Computed values

At the DFT (r2SCAN) level, an O atom (bonded to 3 In and 1 Zn; 3.12 Å from the defect) at interstitial H (charge -1; as a hydroxyl; nearest metals Zn at 2.3 Å, Ga at 2.4 Å, Zn at 2.7 Å, In at 2.8 Å and Ga at 2.8 Å) in a-InGaZnO (In:Ga:Zn = 3:1:2) (remark: such values missed their lab check; a learned potential made the glass; it may ionize in a larger cell; metals trap two of the electrons, and in HSE06 such forms are almost never as stable as charge +1; includes a lasting rearrangement of the glass) shows a ¹⁷O quadrupole coupling C_Q (eQV_zz/h) of 2.14 MHz and an asymmetry parameter of the nuclear quadrupole interaction of 0.66.

At the optB88-vdW//rev-vdW-DF2 level, the reaction Mo((CH3)3CNH)(NH)* + H* → Mo(NH)* + (CH3)3CNH2* on Mo/N-terminated β-Mo2N(001) (remark: the same calculation in rev-vdW-DF2 missed its lab check; only an estimate, as no saddle converged) shows an E$_a$ relative to separately adsorbed reactants of 2.22 eV.

According to ωB97M-V//ωB97X-D3(BJ), the insertion channel of the gas-phase SiCl$_2$ + WF$_6$ reaction leading to W(SiCl$_2$F)F$_5$ (remark: this method missed its lab check on transition metals' reaction enthalpies) has a molar reaction enthalpy Δ$_r$H at T = 298 K of -106.8 kJ/mol, a Δ$_r$G(100 °C, 1 bar) of -49.0 kJ/mol, a Δ$_r$G(200 °C, 1 bar) of -32.4 kJ/mol, a Δ$_r$G(300 °C, 1 bar) of -15.8 kJ/mol and a Δ$_r$G(400 °C, 1 bar) of 0.8 kJ/mol.

At the LC-ωPBE-D3(BJ)/SMD//B3LYP-D4 level, Si-H cleavage by OH⁻(aq) in Si(OH)$_2$F-H (3 further explicit waters, etchant at 1 mol/L, associative path) (remark: this method missed its lab check; in ωB97M-V/SMD it lies below a neighboring minimum, so is no barrier from that side) shows a ΔG(TS3, H transfer) vs. separated reactants at 25 °C of 5.5 kJ/mol.

At the transition-state theory on r2SCAN+rVV10 level, the reaction Zr(NMe2)4 → C8H23N4Zr* + H* (by C-H scission; Zr(NMe2)4 = tetrakis(dimethylamido)zirconium) at a full inhibitor layer of butanethiol (bound by BuSH → C4H9S* + ½ H2; 6.1 per nm²), less one molecule per cell, on bare copper(111) (1.48 nm² cell, gas at 10 Pa) (remark: not checked against measurements; with estimated vibrations) shows an Arrhenius activation energy of the reaction from the adsorbed state at 250 °C of 2.72 eV, a log10 of the frequency factor for reaction of the adsorbed molecule in s⁻¹ at 250 °C of 10.7, a decadic logarithm of the rate coefficient in s⁻¹ for reaction out of the adsorbed state at 250 °C of -15.5 and a log10 γ (γ = reaction probability per collision) at 250 °C of -28.9.

At the optB88-vdW//rev-vdW-DF2 level, CH$_3$C(O)CHCCH on the (321) surface of molybdenum (remark: the same calculation in rev-vdW-DF2 missed its lab check) shows an energy of formation from CH$_4$(g), H$_2$O(g) and H$_2$(g) of 2.49 eV.

At the transition-state theory on HSE06-D3(BJ)//r2SCAN+rVV10 level, the reaction Ru(EtCp)2 → C14H17Ru* + H* (by C-H scission; Ru(EtCp)2 = bis(ethylcyclopentadienyl)ruthenium) at a full inhibitor layer of butanethiol (bound by BuSH + OH* → C4H9S* + H2O; 5.7 per nm²) on wurtzite CoO(0001) with 5.7 bridging OH per nm² (a model of cobalt's native oxide) (1.40 nm² cell, gas at 10 Pa) (remark: not checked against measurements; from a constrained structure, not a true saddle; with estimated vibrations) shows an Arrhenius activation energy of the reaction from the adsorbed state at 250 °C of 6.65 eV, a decadic logarithm of the rate coefficient in s⁻¹ for reaction out of the adsorbed state at 250 °C of -50.9 and a log10 γ (γ = reaction probability per collision) at 250 °C of -65.8.

According to B2GP-PLYP-D3(BJ)//ωB97X-D3(BJ), gaseous InCl(OEt) (name: chloro(ethoxo)indium) (remark: not checked against measurements) has a first vertical ionization energy of 8.47 eV, a vertical electron affinity (VEA) of 2.32 eV, an adiabatic electron affinity (AEA) of 3.00 eV and an anion VDE of 3.43 eV.

According to rev-vdW-DF2, the CH₃CNC(CH₃)NC(CH₂)CH₂* → CH₂C(CH₂)NC(CH₃)NCCH₂* + H* step on the Ni-terminated δ-Ni₂Si(100) slab (axes b < a < c) (remark: this method missed its lab check) has a barrier height from the adsorbed reactant to the transition state of 0.69 eV.

According to RPBE//rev-vdW-DF2, Al(CH$_3$CH(CH$_2$)CH$_3$)Cl$_2$* → Al(CH$_3$CH(CH$_2$)CH$_3$)Cl* + Cl* on the Al/Ni-terminated NiAl(110) surface has a barrier height from the adsorbed reactant to the transition state of 0.40 eV and an energy of the activated complex relative to the reactant in the gas phase of -0.03 eV.

At the PBE0-D3(BJ)//ωB97X-D3(BJ) level, the gas-phase dissociative ionization e⁻ + ZrCp(NMe2)2 → Zr(NMe2)2⁺ + Cp + 2 e⁻ (remark: not checked against measurements) shows a thermodynamic threshold (T = 0 K) of 9.80 eV.

At the DFT (r2SCAN) level, a free-standing (001) slab, 0.59 nm thick, of NbAs in I4$_1$md (4 atomic layers, unlike faces with the top one Nb-terminated, with 8.3 H atoms/nm² adsorbed in an ordered layer on the top face) (remark: magnetic here, unlike the bulk, perhaps spuriously) shows a relaxed interlayer spacing d_1,2 (layers numbered from the top) of 0.950 Å, a relaxed interlayer spacing d_2,3 (layers numbered from the top) of 1.971 Å and a relaxed interlayer spacing d_3,4 (layers numbered from the top) of 1.022 Å.

At the ωB97X-D3(BJ) level, gaseous MoO2(Me-amd)2⁺ (doublet, cation of: bis(N,N'-dimethylacetamidinato)dioxomolybdenum) shows a ZPE correction of 7.391 eV.

At the r2SCAN+rVV10 level, a rearranged form of amorphous InGaZnO4 with OH, after adsorbing 3.4 HCl per nm² (1.16 nm² cell) (remark: a rebuilt layer, which a real surface needn't reach; one patch of a glass that a learned potential made) shows a pre-modification mean Bader charge of surface In that becomes bonded to 1 added Cl of 1.98 e, a ⟨q$_{Bader}$⟩ after modification, surface In coordinated by 1 added Cl of 1.94 e, a mean In–O back-bond length before modification, for back bonds that stay intact, surface In bonded to 1 of the added Cl of 2.182 Å and a mean bond distance from surface In carrying 1 added Cl to its back-bonded O neighbours, intact bonds, after modification of 2.215 Å.

According to ωB97M-V/SMD//B3LYP-D4 with no outer waters, the aqueous [FeCl$_5$(H$_2$O)]²⁻ ion (octahedral, sextet) has a HOMO energy of -8.943 eV, a lowest virtual orbital energy ε$_L$ (possibly a diffuse state) of -0.834 eV, a continuum solvation free energy ΔG$_{solv}$ of -701.3 kJ/mol and a magnitude of the dipole moment with the center of mass as origin of 4.84 D.

At the r2SCAN + T-matrix and Boltzmann transport level, interstitial Fe in 3C-SiC in F-43m (charge +2, no free-carrier scattering) (remark: this method missed its lab check on dopants that give free carriers; the defect's scattering is probably a little low; may not be converged in the phonon mesh) shows a critical defect concentration for a 10% drop in κ$_L$ at room temperature of 6.8e+18 cm⁻³ and a critical defect concentration for a 50% drop in κ$_L$ at room temperature of 1e+20 cm⁻³.